Calculated properties

- W_Ga defect near the interface between amorphous Al2O3 and the amorphous InGa3Zn2O8 beneath it, 0.6 angstroms inside the InGa3Zn2O8 (amorphous) from interface 1: DFT-r2SCAN (remark: one site in one model; shallow levels aren't counted; includes a wider rearrangement of the stack) lowest-formation-energy charge state across the whole amorphous InGa3Zn2O8 band gap 3 e
- a-HfO2/a-InGa3Zn2O8 interface with a nearby oxygen vacancy, 2.5 angstroms inside the InGa3Zn2O8 (amorphous) from interface 1: DFT-r2SCAN (remark: one site in one model; shallow levels aren't counted; includes a wider rearrangement of the stack; a lower structure may be missing) lowest-formation-energy charge state across the whole amorphous InGa3Zn2O8 band gap 2 e